Calculated properties

Task: estimate the r²SCAN result for N in the Σ11 (332) symmetric grain boundary with a [11̄0] tilt axis in bcc Mo (1.07 solute atoms per nm²) (remark: this method missed its lab check).
Answer: segregation energy from its most stable site in bulk Mo (negative if bound) (most stable site) -2.26 eV